Computed values

rev-vdW-DF2//r2SCAN+rVV10 run on Hf(NMe2)4 adsorbed on GaN(0001), with three Cl for every four top Ga atoms, not dissociated, surface concentration 0.95E14 cm-2 (remark: not checked against measurements; the gap nearly closes, so it's sensitive to the cell and method; the slab has an unscreened polarization field) finished: adsorbate binding energy E_b (more negative = stronger binding) = -0.68 eV
RPBE//rev-vdW-DF2 run on CH₃CH(CH₃)NCHCHNC(CH₂)CH₃ on the Ni/Si-terminated NiSi(010) surface (b < a < c setting) (remark: the same calculation in rev-vdW-DF2 missed its lab check; may include a sideways shift of the top layer, which this method favours) finished: adsorption energy ΔE_ads (exothermic negative) = -2.10 eV, formation energy taking CH₄(g), NH₃(g) and H₂(g) as reference states = 8.74 eV
rev-vdW-DF2//r2SCAN+rVV10 run on SiH2(NHtBu)2 adsorbed on bare In0.5Ga0.5As(110), not dissociated, surface concentration 0.51E14 cm-2 (remark: the same calculation in r2SCAN+rVV10 missed its lab check; the alloy is an ordered stand-in) finished: adsorbate binding energy E_b (more negative = stronger binding) = -1.00 eV
rev-vdW-DF2 run on PF3 adsorbed on Al/Ru-terminated RuAl(110) (remark: this method missed its lab check) finished: adsorption energy ΔE_ads (exothermic negative) = -2.05 eV, formation energy taking HF(g), PH₃(g) and H₂(g) as reference states = -3.45 eV
HSE06-D3//r2SCAN+rVV10 run on Pt(MeCp)Me3 adsorbed on Si(111), with one CH3 on each top Si atom, coverage 0.87 per nm², intact (remark: not checked against measurements) finished: adsorbate binding energy E_b (more negative = stronger binding) = -0.51 eV
optB88-vdW//rev-vdW-DF2 run on Mo(CH2CHCH2)4 adsorbed on Mo(110) precovered with 11.4 O per nm², 1.75 nm² cell (remark: the same calculation in rev-vdW-DF2 missed its lab check on clean surfaces; the layer has a lower arrangement that the search missed) finished: adsorption energy ΔE_ads (exothermic negative) = -1.22 eV
vdW-DF2 run on WCl₅ adsorbed on the bare (0001) facet of Ti, not dissociated, surface concentration 0.84E14 cm-2 (remark: the same calculation in r2SCAN+rVV10 missed its lab check; at best metastable, as a reacted form is lower in r2SCAN+rVV10) finished: adsorbate binding energy E_b (more negative = stronger binding) = -6.70 eV
r2SCAN+rVV10 run on Si(OEt)4 adsorbed on fluorinated rutile SnO2(110), with 4.7 terminal F and 4.7 bridging F per nm², coverage 0.78 per nm², intact (remark: not checked against measurements; the gap nearly closes, so it's sensitive to the cell and method; depends on the slab's thickness) finished: adsorbate binding energy E_b (more negative = stronger binding) = -0.90 eV
optB88-vdW//rev-vdW-DF2 run on Si2H6 adsorbed on Si-terminated MnP-type RhSi(011) (axes b < a < c) precovered with 4.4 CH2CHCH2 per nm², 1.58 nm² cell (remark: the same calculation in rev-vdW-DF2 missed its lab check on clean surfaces; an adsorbed state may be short-lived) finished: adsorption energy ΔE_ads (exothermic negative) = -0.48 eV
rev-vdW-DF2 run on CH₃ on Al/Ir-terminated IrAl(110) with 7.8 preadsorbed Cl atoms/nm², 1.02 nm² of surface per periodic cell (remark: this method missed its lab check on clean surfaces; the layer rearranges into a higher form than its reference, and a lower one may exist) finished: adsorption energy ΔE_ads (exothermic negative) = -1.18 eV, change in adsorption energy relative to the clean surface (positive = weaker binding) = 0.86 eV
HSE06-D3//r2SCAN+rVV10 run on acetic acid adsorbed on fluorinated wurtzite ZnO(0001), with 5.6 bridging F per nm², not dissociated, surface concentration 0.92E14 cm-2 (remark: not checked against measurements; the slab has an unscreened polarization field; at best metastable, as a reacted form is lower in r2SCAN+rVV10) finished: adsorbate binding energy E_b (more negative = stronger binding) = -1.48 eV
r2SCAN+rVV10//rev-vdW-DF2 run on Rh(hfac)(CO)2 adsorbed on Rh(211) precovered with 4.5 Si per nm², 1.78 nm² cell, hfac: hexafluoroacetylacetonate (remark: the same calculation in rev-vdW-DF2 missed its lab check on clean surfaces; the slab's lower magnetic state isn't used) finished: adsorption energy ΔE_ads (exothermic negative) = -4.34 eV
rev-vdW-DF2 run on Mo(CO)₆ at Si-terminated MoSi₂(112) (tetragonal polymorph) precovered by 3.6 N(CH₃)₂ per nm², 1.65 nm² of surface per periodic cell (remark: this method missed its lab check on clean surfaces) finished: adsorption energy ΔE_ads (exothermic negative) = -0.40 eV
RPBE//rev-vdW-DF2 run on N₂O adsorbate on Ru(0001) with an existing adlayer of 1.9 C5H4Me per nm², 1.59 nm² of surface per periodic cell (remark: the same calculation in rev-vdW-DF2 missed its lab check on clean surfaces) finished: adsorption energy ΔE_ads (exothermic negative) = -0.23 eV
rev-vdW-DF2//r2SCAN+rVV10 run on B₂H₆ adsorbate on the (110) face of fluorinated rutile TiO₂, 5.2 terminal F/nm² and 5.2 bridging F/nm², not dissociated, surface concentration 0.87E14 cm-2 (remark: not checked against measurements; depends on the slab's thickness; the surface is metastable, as it has a lower form; at best metastable, as a reacted form is lower in r2SCAN+rVV10) finished: adsorbate binding energy E_b (more negative = stronger binding) = -0.19 eV
HSE06-D3//r2SCAN+rVV10 run on SiMe4 adsorbed on aminated monoclinic HfO2(001), with 3.8 bridging NH2 and 3.8 bridging OH per nm², not dissociated, surface concentration 0.95E14 cm-2 (remark: not checked against measurements; the surface is metastable, as it has a lower form) finished: adsorbate binding energy E_b (more negative = stronger binding) = -0.62 eV
rev-vdW-DF2 run on SiH3Cl adsorbed on Si-terminated PtSi(011) (axes b < a < c) precovered with 4.4 PF3 per nm², 1.58 nm² of surface per periodic cell (remark: this method missed its lab check on clean surfaces; the layer rearranges into a lower form than its reference; the search may have missed a lower arrangement of the layer) finished: adsorption energy ΔE_ads (exothermic negative) = -0.30 eV, change in adsorption energy relative to the clean surface (positive = weaker binding) = 0.02 eV
RPBE//rev-vdW-DF2 run on CH3C(CH2)CH3 adsorbed on Ni(111) (remark: the same calculation in rev-vdW-DF2 missed its lab check) finished: adsorption energy ΔE_ads (exothermic negative) = 0.18 eV, formation energy relative to CH₄(g) and H₂(g) = 3.85 eV
optB88-vdW//rev-vdW-DF2 run on SiH₄ adsorbed on Ru/Si-terminated CsCl-type RuSi(110) precovered with 12.3 F per nm², 0.97 nm² of surface per periodic cell (remark: the same calculation in rev-vdW-DF2 missed its lab check on clean surfaces; the surface itself rearranges; the layer rearranges into a lower form than its reference; an adsorbed state may be short-lived; only a state on top of the layer, and a chemisorbed one may have been missed; it may split as it lands; the layer has a lower arrangement that the search missed; may include a further rebuilding of the surface) finished: adsorption energy ΔE_ads (exothermic negative) = -0.37 eV
optB88-vdW//rev-vdW-DF2 run on AlH2(EtCp) adsorbed on Al-terminated Ni2Al3(10-11) (remark: the same calculation in rev-vdW-DF2 missed its lab check; an adsorbate's ring lies on the surface, and has nearly left its metal) finished: adsorption energy ΔE_ads (exothermic negative) = -2.46 eV, formation energy referenced to solid Al and gas-phase CH₄ and H₂ = 5.08 eV
rev-vdW-DF2 run on NiCl2 adsorbed on Al-terminated NiAl(100) (remark: this method missed its lab check) finished: adsorption energy ΔE_ads (exothermic negative) = -5.54 eV, formation energy referenced to solid Ni and gas-phase HCl and H₂ = -4.11 eV
optB88-vdW//rev-vdW-DF2 run on Al(N(CH3)2)2(iPr-amd) adsorbed on Al/Cu-terminated η2-CuAl(001) (axes b < c < a), iPr-amd: N,N'-diisopropylacetamidinate (remark: the same calculation in rev-vdW-DF2 missed its lab check) finished: adsorption energy ΔE_ads (exothermic negative) = -2.76 eV, formation energy relative to Al(s), CH₄(g), NH₃(g) and H₂(g) = 5.57 eV
RPBE//rev-vdW-DF2 run on Si₂H₆ adsorbed on Si-terminated TaSi₂(101̄2) precovered with 7.9 Br per nm², 1.53 nm² of surface per periodic cell (remark: the same calculation in rev-vdW-DF2 missed its lab check on clean surfaces; the surface itself rearranges; it may split as it lands; the layer has a lower arrangement that the search missed; may include a further rebuilding of the surface) finished: adsorption energy ΔE_ads (exothermic negative) = 0.17 eV
RPBE//rev-vdW-DF2 run on Si3H8 adsorbed on Si-terminated CoSi2(111) precovered with 2.7 Me-amd per nm², 1.49 nm² cell, Me-amd: N,N'-dimethylacetamidinate (remark: the same calculation in rev-vdW-DF2 missed its lab check on clean surfaces; the layer has a lower arrangement that the search missed) finished: adsorption energy ΔE_ads (exothermic negative) = 0.47 eV
RPBE//rev-vdW-DF2 run on BH2OC(CF3)(CHC(CF3)(O)) adsorbed on Ir(111) (remark: the same calculation in rev-vdW-DF2 missed its lab check; a bond is so stretched that an adsorbate may be little more than its pieces; a lower, chelated state may have been missed; some starts fell apart, so it may be short-lived) finished: adsorption energy ΔE_ads (exothermic negative) = 0.03 eV
r2SCAN+rVV10 run on SiH3(NMe2) adsorbed on β-Si3N4(0001) with 6.0 Cl and 6.0 NH per nm², not dissociated, surface concentration 0.67E14 cm-2 (remark: not checked against measurements) finished: adsorbate binding energy E_b (more negative = stronger binding) = -0.32 eV
r2SCAN+rVV10 run on EtOH adsorbed on bare rutile GeO2(110), not dissociated, surface concentration 0.93E14 cm-2 (remark: depends on the slab's thickness) finished: adsorbate binding energy E_b (more negative = stronger binding) = -1.86 eV
ωB97M-V//r2SCAN+rVV10 run on PH₃ adsorption complex on hydroxylated α-Al₂O₃(11̄02) (4.1 terminal OH/nm², 4.1 bridging OH/nm²), not dissociated, surface concentration 0.82E14 cm-2 (remark: not checked against measurements) finished: adsorbate binding energy E_b (more negative = stronger binding) = -0.95 eV
optB88-vdW//rev-vdW-DF2 run on Si(CH₃)₃(OH)_ads on tungsten (110) (remark: the same calculation in rev-vdW-DF2 missed its lab check) finished: adsorption energy ΔE_ads (exothermic negative) = -1.13 eV, formation energy w.r.t. CH₄(g) + SiH₄(g) + H₂O(g) + H₂(g) = -1.34 eV
RPBE-D3//r2SCAN+rVV10 run on SiH₃(NiPr₂) on the 2×1 Ge(100) surface, each dimer half OH- and half H-terminated, with the OH ends all on one side of the row, not dissociated, surface concentration 0.78E14 cm-2 (remark: not checked against measurements; at best metastable, as a reacted form is lower in r2SCAN+rVV10) finished: adsorbate binding energy E_b (more negative = stronger binding) = -0.66 eV
r2SCAN+rVV10 in VASP run on Ti(NMe2)4 adsorbed on bare Si0.5Ge0.5(100), with buckled dimers (p(2×2)), not dissociated, surface concentration 0.82E14 cm-2 (remark: this method missed its lab check; partly dissociated, with a bond stretched by over 18%; one random arrangement of the alloy) finished: adsorbate binding energy E_b (more negative = stronger binding) = -3.42 eV
rev-vdW-DF2//r2SCAN+rVV10 run on CO/a-Ta₂O₅ with 4.7 surface OH groups per nm², not dissociated, surface concentration 0.79E14 cm-2 (remark: not checked against measurements; one small patch, and a learned potential made the glass; the surface is metastable, as it has a lower form) finished: adsorbate binding energy E_b (more negative = stronger binding) = -0.33 eV